| Crystal | Symmetry | Theory | Remark | Energy of mixing from Cd4ZnS5 and Cd4ZnSe5 in the I-4 structure [meV/atom] |
|---|---|---|---|---|
| Cd4ZnSe2S3 | P1 | PBEsol+D3(BJ) | doubtful: it includes the strain energy of another functional's geometry | 0.999 |
| Cd4ZnSe3S2 | C2 | PBEsol+D3(BJ) | doubtful: it includes the strain energy of another functional's geometry | 1.269 |